DFT results

ωB97M-V//ωB97X-D3(BJ) predicts that gas-phase elimination of an atomic oxygen anion from Ta(O)H⁻ to leave TaH (remark: not checked against measurements; includes a large, rough spin-orbit shift; a ground state's spin is unsure) has a dissociation energy at 0 K of 7.70 eV.
HSE predicts that a near-interface Ge dangling bond backed by three O, GeO2 on Ge(001) (3.7 Å into the amorphous GeO2 from interface 2, total charge 0, reaction: Ge-H + HF → Ge-F + H2) (remark: one path at one site in one model; not checked against measurements) has an EIS − [E(neutral passivated site) + E(HF, gas)] of -0.24 eV, a transition-state energy relative to the isolated neutral passivated site and gas-phase HF of 1.66 eV, an energy of the final state with respect to the neutral passivated site alone and a free HF molecule of -0.18 eV and an asymptotic reaction energy (separated reactants to separated products) of -0.17 eV.
DFT-LDA predicts that monoclinic HfO2, space group P21/c, doped with lanthanum (6.25% of cation sites) and containing 1.56% compensating oxygen vacancies (epitaxially strained to the (001) plane of the polar phase at -2% biaxial strain, in its own lowest-energy orientation, single Hf30La2O63 SQS) (remark: not checked against measurements) has a one third of the trace of the static dielectric tensor at fixed strain of 17.4, a zero-frequency out-of-plane permittivity, strain-clamped, with the long axis along the film normal and an in-plane twofold axis of 15.2, a one third of the trace of the optical dielectric tensor of 5.03, a minimum principal static dielectric constant (clamped, constant strain) of 14.9, an intermediate principal value of the clamped static dielectric tensor of 18.2 and an ε_max^S (static, largest principal value) of 19.1.
transition-state theory on ωB97M-V//r2SCAN+rVV10 predicts that acetic acid adsorbed on β-Si3N4(0001) with 6.0 × 10¹⁴ cm⁻² OH and 6.0 × 10¹⁴ cm⁻² NH (1.50 nm² periodic slab, gas held at 10 Pa) (remark: not checked against measurements; the slab has a lower form) has a log10(equilibrium coverage) of the molecularly adsorbed species at 250 °C, as a fraction of sites and with reactions neglected of -5.3.